Calculated properties

crystal & system & theory & remark & O 1s core-level shift (CLS) from the mean O binding energy in the pristine film [eV] \\
\hline
melt-quenched amorphous InGaZnO$_{4}$ (quench rate 270 K/ps) & O atom (neighbours Zn at 1.89 Å (which has 4 O), Zn at 1.90 Å (4 O), Zn at 1.99 Å (4 O), Zn at 2.10 Å (5 O)), undefected host, quenched structure no. 6 & r²SCAN ΔSCF & not checked against measurements; a learned potential made the glass & -0.15 \\